Compound	Symmetry	Functional	Result
ScRhP	Pnma	r²SCAN+rVV10, for the best-conducting or the mean polarisation	lowest plasmon energy ħω_p (highest-conductivity or averaged polarization) 20.16 eV
tetragonal GaCuHf2Sb2	P-4m2, no. 115	r²SCAN+rVV10, from the optical spectrum	Drude plasma energy ħω_p 4.39 eV